Simulation summary

the Nb-Ta-Co compound Nb2TaCo3 (Cm, monoclinic) was studied in DFT (PBEsol), where its mean first-shell distance at the Nb site equals 2.702 Å. Nb3CoNi4Si4 (Pm) was studied in DFT (PBEsol), where its mean first-shell distance at the Nb site equals 2.831 Å. GaNbCGe (P3m1, trigonal) (under an applied pressure of 1.5 GPa) was studied in DFT (PBEsol) (remark: doubtful: the result may have an error that comes from the set-up or the analysis), where its mean first-shell distance at the Nb site equals 2.529 Å. Within PBE+D3(BJ), ordered Ta0.5Nb0.5S1.25Te0.75 (Cm, monoclinic) is found to have a mean first-shell distance at the Nb site of 2.476 Å.